Cs4GeS4 in P42/nmc, tetragonal was studied in DFT (PBE), where its average volume per atom equals 38.2 Å³/atom.

V4SeS3 in Cmcm, orthorhombic was studied in r2SCAN meta-GGA, where its magnetic moment per atom equals 0.00 μB per atom.

Within r²SCAN+rVV10, AgHgSCl in Pmma, orthorhombic is found to have an average volume per atom of 24.5 Å³/atom.

Within DD-r²SCANH with spin-orbit coupling, Tl2HfF6 in C2/c, monoclinic is found to have a calculated E_gap of 5.76 eV.

Hf2CO2 in P-3m1, trigonal was studied in r²SCAN+rVV10, where its formation energy from the elements equals -2.61 eV/atom.

Rb2NaNiF6 in I4/mmm (bands: r2scan) was studied in constrained RPA (on r²SCAN's bands without spin), where its cRPA Hubbard U for the frontier d bands equals 6.4 eV, its on-site exchange interaction J of the frontier d bands in the constrained random-phase approximation equals 0.49 eV, its cRPA U/W ratio of the frontier d bands equals 2.77 and its ratio (cost of electron transfer between two ions)/(orbital broadening by hopping) equals 17.70.

Gd2FeCoI in P63/mmc, hexagonal was studied in r2SCAN meta-GGA, where its average volume per atom equals 24.7 Å³/atom.

Within r2SCAN meta-GGA, NiCuZn2 in I4/mmm, tetragonal is found to have a formation energy from the elements of -0.17 eV/atom.